Computed values

## the aqueous cleavage of the Si-N bond of SiF3-NHSiH3 (a cluster model of silicon nitride) by NH2O⁻, 3 further explicit waters, etchant at 1 mol/L, associative path
ωB97M-V/SMD//B3LYP-D4 results
remark: this method missed its lab check
TS2 electronic energy referenced to the free reactants (Si-O bond-forming step): -83.5 kJ/mol

## bcc W Σ3 (111)[11̄0] symmetric tilt grain boundary containing Al solute, one solute atom per 0.70 nm²
RPBE results
remark: only its sign in r2SCAN was checked against measurements
Rice-Wang embrittlement energy per solute atom, signed negative for embrittlers and positive for cohesion enhancers, solute not redistributed after cleavage: -0.94 eV

## reaction Pt(CH3)3(Cp)* + O* → Pt(CH2)(CH3)2(Cp)* + OH* on Pt(111)
r2SCAN+rVV10//rev-vdW-DF2 results
remark: the same calculation in rev-vdW-DF2 missed its lab check
Ea relative to separately adsorbed reactants: 1.52 eV

## Li and Zr co-doped wurtzite GaN (12.5% and 25% of cation sites, respectively), stress-free, one quasi-random Ga30Zr12Li6N48 cell, uniform polarization reversal through the layered hexagonal structure
r2SCAN+rVV10 results
remark: not checked against measurements
polarization reversal barrier: 146.9 meV per formula unit
energy difference between the reversed and initial states at fixed dopant positions: -2.2 meV per formula unit
half of the polarisation reversal 2P_s along the c-axis: 108.0 μC/cm²

## amorphous oxide with a metal composition of In:Ga:Zn = 3:1:1, H atom (neighbours Zn at 1.68 Å (which has 3 O), Zn at 1.82 Å (3 O), In at 2.25 Å (5 O); nearest O at 2.55 and 2.75 Å) at an O vacancy holding one H (charge +1; as H on metal; the missing O was bonded to 2 In and 2 Zn; nearest metals Zn at 1.9 Å, Zn at 1.9 Å, In at 2.1 Å, In at 2.5 Å and Zn at 3.7 Å)
r2SCAN meta-GGA results
remark: such values missed their lab check, which had only other elements; a learned potential made the glass
²H C_Q: 0.050 MHz
quadrupolar asymmetry: 0.67

## CH₃CH₂CH₂CH₃(ads) → CH₃CH₂CH₂CH₂(ads) + H(ads) on the Ir(100) surface
RPBE//rev-vdW-DF2 results
remark: the reactant is unbound in this method, so this means little
ETS − EIS, with the adsorbed reactant as initial state: 0.60 eV

## cubic In₂O₃, missing O atom next to a N-on-O substitution, net spin 1 μB at charge +2 and 0 μB at charge +1, in a metastable form at charge +1
HISS results
remark: one charge is never the lowest (negative U); the host also self-traps holes; such values missed their lab check
FWHM at 0 K of the luminescence from hole capture by a centre of charge +1: 0.45 eV

## sapphire (Al₂O₃), S-on-O substitution, charge +4, S relaxed off the site, like an interstitial beside a vacancy, no free-carrier scattering, 1e20 defects/cm³, averaged over directions
PBEsol (partly with r2SCAN force constants) + T-matrix and Boltzmann transport results
remark: the same calculation in r2SCAN missed its lab check on dopants that give free carriers; the defect's scattering is probably a little low
lattice thermal conductivity κL at room temperature including only the force-constant perturbation of the defect: 23.1 W m⁻¹ K⁻¹

## GaAlAs2 (P-4m2) with C on 6.25% of the As sites (1.4×10²¹ cm⁻³), ordered alloy, periodic array of neutral dopants, at the undoped r2SCAN lattice, no spin-orbit coupling
HSE06 on r2SCAN geometries results
remark: not checked against measurements
energy of the Γ valley above the CBM (undoped): 0.049 eV
doping-induced change in the conduction valley offset EΓ − Ec: -0.122 eV
energy of the conduction valley at 0.94 of the way from Γ to M relative to the band edge in the undoped host: 0.254 eV
doping-induced change in the energy of the electron valley at 0.94 along the Γ→M line above the conduction band edge: 0.050 eV

## gaseous GaH(PH3), name: hydrido(phosphine)gallium
G0W0@ωB97X-D3(BJ)//ωB97X-D3(BJ) results
remark: not checked against measurements
IE of occupied level 2, numbered from the top with degenerate levels merged: 10.2 eV
IE of occupied level 3, numbered from the top with degenerate levels merged: 13.6 eV
IE of occupied level 4, numbered from the top with degenerate levels merged: 14.4 eV
IE of occupied level 5, numbered from the top with degenerate levels merged: 21.5 eV
IE of occupied level 6, numbered from the top with degenerate levels merged: 25.4 eV

## bare monoclinic HfO2(-111), surface Hf atom (bonded to 6 O, and to N of the adsorbate; 1.1 Å below the adsorbate-free surface's top heavy atom) beside intact adsorbed HNMe2, coverage 0.76 per nm²
r2SCAN+rVV10 results
shortest Hf–O bond length: 2.08 Å
distance from Hf to its farthest bonded O neighbor: 2.30 Å
substrate–adsorbate bond distance d(Hf–N): 2.37 Å

## VSi2 (P6222), B migration by the interstitial mechanism, in the fastest direction, along [001], under 1 bar each of B2H6 and H2, as if the solution stayed dilute and no compound formed
PBEsol + harmonic transition-state theory on rescaled r2SCAN geometries and vibrations results
remark: not checked against measurements; reaching this path from the most stable site may cost more
base-10 logarithm of the permeability in atoms per meter per second at 100 °C: -19.6
base-10 logarithm of the permeability in atoms per meter per second at 400 °C: 1.5